Computed values

| Crystal | Case | Functional | Remark | Charge-state transition level (0/+) under the CBM [eV] | Charge-state transition level (0/+) referenced to the VBM [eV] |
|---|---|---|---|---|---|
| substitutional N at the O site in low-density amorphous InGaZnO4 (ρ = 4.75 g/cm³) | at an O site with original bond lengths of 1.83 and 1.85 Å (Ga–O) and 1.90 Å (Zn–O) | r²SCAN | a learned potential made the glass; not checked against measurements, and a related check on crystals missed; a single hole may be bound too weakly; one site in one model; includes a lasting rearrangement of the glass | 1.29 | 0.21 |